Computed values

| Crystal | Symmetry | Method | Result |
|---|---|---|---|
| DyNi12B6 | R-3m | DFT (r2SCAN) | partial DOS of Dy 5d states at EF per eV and Dy atom 0.39; partial DOS of Ni 3d states at EF per eV and Ni atom 0.50; partial DOS of B 2p states at EF per eV and B atom 0.27 |
| Rh2FeGa | Fm-3m | DFT (r2SCAN) | reflectance at a wavelength of 450 nm 59 %; reflectance at a wavelength of 550 nm 54 %; reflectance at a wavelength of 633 nm 53 %; reflectance at a wavelength of 650 nm 52 % |
| LaCu2SnSb | P4/nmm | DFT (r2SCAN) | heat of formation -0.60 eV atom⁻¹ |
| Ba2SiN2 | Cmce | DFT (r2SCAN) | solar absorptance αs (opaque) 73 %; fraction of daylight transmitted by a 10-nm-thick film 65 %; hyperbolic window width 0.52 eV; average interband dielectric loss factor ε″ over the 800–2500 nm band 4.8 |
| Sr3AcSb2N | Immm | r2SCAN+rVV10 | Vzz(N) 4.35 ×10²¹ V/m²; asymmetry parameter of the electric field gradient at N 0.95; absolute value of eQV_zz/h at the nitrogen nucleus 2.15 MHz; position of the highest-frequency peak in the nitrogen NQR spectrum 2.13 MHz |
| LiFeW2O8 | C2/c | r2SCAN+U | calculated minimum direct band gap 2.77 eV; calculated energy gap including spin-orbit interaction 2.76 eV |
| MgFeSi4O10 | P4/ncc | hybrid DFT (HSE06) | calculated minimum direct band gap 4.50 eV |
| TmRhGe | Pnma | DFT (r2SCAN) | resistivity–mean free path product along the worst axis 29.8 ×10⁻¹⁶ Ω m² |
| La5PdSe4 | I4/mmm | r2SCAN+rVV10 | bare conduction-electron plasma energy Ep 3.09 eV; minimum principal-axis bare plasma energy ħω_p,min 1.67 eV; energy of the lowest plasmon mode 11.52 eV; solar absorptance αs (opaque) 51 %; fraction of daylight transmitted by a 10-nm-thick film 61 %; hyperbolic window width 0.00 eV |
| KTlBaF6 | P-31c | r2SCAN shifted to the HSE06 gap | photon energy hν at the 1 per micron onset of direct absorption 6.16 eV; calculated energy difference ΔE (absorption onset minus band gap) 0.40 eV; photon energy hν at the 10 per micron onset of direct absorption 6.66 eV; 589 nm absorption coefficient due to k-conserving transitions 0.00 per μm; ideal solar cell efficiency for a 0.5 μm thick absorber with direct absorption only 0.0 % |
| Ba3Cu2In9 | Immm | DFT (r2SCAN) | average Ba Bader charge 1.18 e; average Cu Bader charge -0.33 e; average In Bader charge -0.32 e |
| Ac2SnCl2 | P-3m1 | r2SCAN + SOC | magnitude of the valence-band spin splitting 0.00 meV; VB spin-splitting coefficient α 0.00 eV Å; magnitude of the conduction-band spin splitting 0.00 meV; spin-splitting parameter α of the conduction band 0.00 eV Å |